First-principles data

[r2SCAN meta-GGA] Zr4GaGe (space group I422): states at the Fermi level per eV per atom of its element (Zr 4d) = 0.84, states at the Fermi level per eV per atom of its element (Ga 4s) = 0.013, states at the Fermi level per eV per atom of its element (Ga 4p) = 0.32, states at the Fermi level per eV per atom of its element (Ge 4s) = 0.010, states at the Fermi level per eV per atom of its element (Ge 4p) = 0.15